Simulation summary

formula  symmetry  system  theory  Ga-Sb bond length (most elongated bond) under a biaxial strain of 0% [angstrom]  Ga-Sb bond length (most elongated bond) under a biaxial strain of 0.8% [angstrom]  Ga-Sb bond length (most elongated bond) under a biaxial strain of 2% [angstrom]  Ga-Sb bond length (most elongated bond) under a biaxial strain of 4% [angstrom]  Ga-Sb bond length (most elongated bond) under a biaxial strain of 6% [angstrom]  Ga-Sb bond length (most elongated bond) under a biaxial strain of 8% [angstrom]
GaSb  F-43m, No. 216  in biaxial tension in (100), equal strains in the plane, free along its normal  r2SCAN  2.657  2.665  2.677  2.698  2.719  2.741